Computed values

compound, system, method, remark, result
"Sr,W-codoped polar orthorhombic HfO2 (Pca2₁) with 6.25% Sr and 6.25% W on the cation sites", "zero external stress, single Hf28Sr2W2O64 SQS cell, concerted ferroelectric switching via tetragonal geometry", LDA, not checked against measurements, barrier height for polarization switching 38.1 meV per formula unit; energy difference between the reversed and initial states at fixed dopant positions -11.8 meV per formula unit; half of the polarisation reversal 2P_s along the c-axis 54.8 μC/cm2
"polar orthorhombic (Pca21) HfO2 with La on 6.25% of the cation sites and compensating vacancies on 1.56% of the O sites, with the dopants filling adjacent cation planes in turn, normal to the polar phase's b axis", "stress-free, Hf30La2O63 cell, uniform polarization reversal through the tetragonal structure", r2SCAN, not checked against measurements; the tetragonal structure is distorted, barrier height for polarization switching 70.6 meV per formula unit; energy difference between the reversed and initial states at fixed dopant positions 26.6 meV per formula unit; half of the polarisation reversal 2P_s along the c-axis 46.4 μC/cm2
ZrO2 (polar orthorhombic Pca2₁) doped with Zn on 3.12% of the cation sublattice and charge-balanced by vacancies on 1.56% of O sites, "(111) layer under equibiaxial strain of -2%, one Zr31ZnO63 special quasi-random cell, domain-wall-free switching with interchange of spacer and polar sublayers", r2SCAN+rVV10, not checked against measurements, "barrier height for polarization switching 39.0 meV per formula unit; energy difference between the reversed and initial states at fixed dopant positions 26.9 meV per formula unit; half of the polarisation reversal 2P_s along the c-axis 54.1 μC/cm2; spontaneous polarisation normal to the film surface, P_s,⊥ 32.3 μC/cm2"
polar orthorhombic (Pca21) HfO2 with Gd on 6.25% of the cation sites and compensating vacancies on 1.56% of the O sites, "(111) film at +1% biaxial strain, one quasi-random Hf30Gd2O63 cell, uniform polarization reversal through the tetragonal structure", HSE06 on r2SCAN+rVV10 geometries, not checked against measurements, barrier height for polarization switching 65.3 meV per formula unit
"HfO2 (polar orthorhombic, No. 29) doped with Al on 6.25% of cation sites and H on 3.12% of anion sites", "σ = 0, Hf30Al2O62H2 SQS (one configuration), homogeneous P reversal through Pbcm, O anions traversing the metal planes", HSE06 on r2SCAN+rVV10 geometries, not checked against measurements, barrier height for polarization switching 198.1 meV per formula unit
ZrO2 (polar orthorhombic Pca2₁) doped with Mg on 6.25% of the cation sublattice and charge-balanced by vacancies on 3.12% of O sites, "uniform switching through the tetragonal structure, (111) film, ε_biax = 0%, one quasirandom Zr30Mg2O62 cell", HSE06 on r2SCAN+rVV10 geometries, not checked against measurements; the tetragonal structure is distorted, barrier height for polarization switching 15.9 meV per formula unit
polar orthorhombic (Pca21) ZrO2 with Sn on 6.25% of the cation sites, "uniform cation-plane-crossing switching path through Pbcm (oxygen crosses), (111) film, ε_biax = 0%, one quasirandom Zr30Sn2O64 cell", r2SCAN, not checked against measurements, barrier height for polarization switching 147.2 meV per formula unit; energy difference between the reversed and initial states at fixed dopant positions 0.2 meV per formula unit; half of the polarisation reversal 2P_s along the c-axis 70.9 μC/cm2
wurtzite AlN with O on 6.25% of the anion sites and compensating vacancies on 2.08% of the cation sites, "(0001) film at +2% biaxial strain, Al47N45O3 cell, lowest unconstrained path found for polarization reversal in 48 formula units", LDA, not checked against measurements, barrier height for polarization switching 75.1 meV per formula unit
wurtzite BeO doped with 16.7% Mg on the cation sites, "cell relaxed to zero stress, single Be40Mg8O48 SQS, all units switched together via the layered hexagonal phase", PBEsol, not checked against measurements, barrier height for polarization switching 248.5 meV per formula unit; energy difference between the reversed and initial states at fixed dopant positions 0.1 meV per formula unit
anion-substituted wurtzite Al0.67Sc0.33N with 4.17 C and 4.17 O atoms per 100 anion sites, "cell relaxed to zero stress, single Al32Sc16C2N44O2 SQS, all units switched together via the layered hexagonal phase", r2SCAN, not checked against measurements, barrier height for polarization switching 97.0 meV per formula unit; energy difference between the reversed and initial states at fixed dopant positions 22.5 meV per formula unit; half of the polarisation reversal 2P_s along the c-axis 104.9 μC/cm2
wurtzite AlN co-doped with Ca (8.33% of cation sites) and Sn (8.33% of cation sites), "cell relaxed to zero stress, single Al40Ca4Sn4N48 SQS, all units switched together via the layered hexagonal phase", PBEsol, not checked against measurements, barrier height for polarization switching 203.8 meV per formula unit; energy difference between the reversed and initial states at fixed dopant positions 5.7 meV per formula unit; half of the polarisation reversal 2P_s along the c-axis 126.3 μC/cm2
BeO in the wurtzite structure, "stress-free, lowest unconstrained path found for polarization reversal in 48 formula units", HSE06 on r2SCAN+rVV10 geometries, not checked against measurements, barrier height for polarization switching 56.6 meV per formula unit
polar orthorhombic Hf0.5Zr0.5O2 (No. 29) with 1.56% of the anions replaced by C and 1.56% of the O sites vacant to balance charge, "fully relaxed, one Hf16Zr16CO62 SQS, lowest unconstrained polarization switching pathway found for 32 f.u.", HSE06 on r2SCAN+rVV10 geometries, not checked against measurements, barrier height for polarization switching 29.1 meV per formula unit
o-HfO2 (Pca2_1) anion-codoped with N (3.12% of the anion sites) and F (3.12% of the anion sites), "homogeneous switching, Pca2_1 → Pbcm → Pca2_1 with O crossing the cation planes, stress-free Hf32O60N2F2 cell", r2SCAN+rVV10, not checked against measurements, barrier height for polarization switching 165.3 meV per formula unit; energy difference between the reversed and initial states at fixed dopant positions 11.8 meV per formula unit; half of the polarisation reversal 2P_s along the c-axis 67.0 μC/cm2
wurtzite AlN co-doped with Zn (16.7% of cation sites) and Ti (16.7% of cation sites), "(0001) film, biaxial strain ε = 0%, one Al32Zn8Ti8N48 quasirandom cell, lowest-lying unconstrained +P to −P path found, 48 f.u.", HSE06 on r2SCAN+rVV10 geometries, not checked against measurements, barrier height for polarization switching 88.1 meV per formula unit
Hf0.75Zr0.25O2 (polar orthorhombic Pca2₁) doped with Sc on 6.25% of the cation sublattice and charge-balanced by vacancies on 1.56% of O sites, "σ = 0, Hf23Zr7Sc2O63 SQS (one configuration), homogeneous P reversal through Pbcm, O anions traversing the metal planes", PBEsol, not checked against measurements, barrier height for polarization switching 158.6 meV per formula unit; energy difference between the reversed and initial states at fixed dopant positions 1.0 meV per formula unit; half of the polarisation reversal 2P_s along the c-axis 66.9 μC/cm2